| compound | space group | method | result |
|---|---|---|---|
| Fe3Li4O16Sn2V3 | P1, No. 1 | r2SCAN+U | NN Li–O separation 1.81 angstrom; NN V–O separation 1.85 angstrom; NN Fe–O separation 2.00 angstrom; NN Sn–O separation 2.03 angstrom |
| LaMn4S8 | R-3m | DFT-r2SCAN | NN Mn–S separation 2.40 angstrom; NN La–S separation 2.86 angstrom |